Simulation summary

missing O atom near the interface of amorphous Al2O3 with amorphous SiO2, 5.9 Å from interface 1 in a-SiO2, coordinated by 2 Si | HSE06 (remark: one site in one model; one charge is only metastable; not converged with the cell's size; this method missed its lab check) | (0/-1) charge transition level above the VBM of amorphous Al2O3 5.52 eV | (0/-1) charge transition level below the CBM of amorphous Al2O3 -0.09 eV | (0/-1) charge transition level above the VBM of amorphous SiO2 6.04 eV | (0/-1) charge transition level below the CBM of amorphous SiO2 1.44 eV | (-1/-2) charge transition level above the VBM of amorphous Al2O3 6.08 eV | (-1/-2) charge transition level below the CBM of amorphous Al2O3 -0.64 eV